DFT results

## Ag₃TeS (P2₁/c, no. 14)
r²SCAN+rVV10 results
density: 7.22 g/cm³
energy above competing phases: 29 meV/atom
cohesive energy: 3.08 eV/atom

## ZnCu₂SiTe₂S₂ (C2, no. 5)
a search for surface states (r²SCAN) results
remark: a learned potential puts a cut that couldn't be used 0.09 J/m² lower
calculated semilocal surface band gap: 0.51 eV

## Ho2Mn2Co15 (R-3m)
r2SCAN meta-GGA results
remark: 4f moments left out
largest atomic moment: 3.47 μB
magnetisation: 1.51 T
size of the spin polarisation at Fermi level: 47 %
lead of parallel spins over the best other order: 112 meV per magnetic atom

## AuZr₃N (Cmcm, no. 63)
HSE06 hybrid DFT results
calculated band gap: 0.00 eV

## PtAgAsS₂ (Cmc2₁, no. 36)
r2SCAN meta-GGA results
formation energy: -0.37 eV per atom

## NaKS₃ (Cmc2₁, no. 36)
DD-r²SCANH results
calculated band gap: 3.28 eV

## AlAuS₂ (P3m1, no. 156)
r2SCAN meta-GGA results
volume: 18.2 Å³ per atom

## Zr₃C₂N (P3̄m1, no. 164)
DFT-LDA results
density: 7.06 g/cm³
energy above competing phases: 8 meV/atom
states at Fermi level: 0.18 per eV per atom

## Sn3As2Te2S4 (R-3m)
r²SCAN+rVV10 results
bulk modulus: 44 GPa

## Ga₂Fe₃Ge₄ (Cm, no. 8), no spin
r2SCAN meta-GGA results
formation energy: 0.17 eV per atom

## Mo₇Ca₈Ba₈SeF₅₆ (P1, no. 1)
r²SCAN+U results
shear modulus: 18 GPa
Young's modulus: 49 GPa

## Nb₂HfScC₄ (R3m, no. 160)
r2SCAN meta-GGA results
bulk modulus: 252 GPa